Formula	Symmetry	Case	Functional	Remark	Result
HZO (HfZrO₄)	#7	complex of Y replacing Zr and an interstitial H atom, polar orthorhombic phase, Hf and Zr in alternate (001) planes, charge -1, spin 1/2, about C1 symmetry, nucleus: Zr with 7 O at 2.11 to 2.28 Å and 1 H at 2.50 Å, with the most spin	r²SCAN on HSE06 geometries	not checked against measurements; this charge is never the stable one	e²qQ/h (⁹¹Zr) 26.9 MHz
monoclinic zirconia	-	complex of Mg replacing Zr and Ti replacing Zr, charge -1, spin 1/2, about C1 symmetry, nucleus: Zr with 7 O at 2.03 to 2.26 Å, 2.21 Å from the atom with the most spin	r²SCAN on HSE06 geometries	this charge is never the stable one	e²qQ/h (⁹¹Zr) 17.8 MHz; net unpaired spin inside the atomic Voronoi polyhedron -0.013 electrons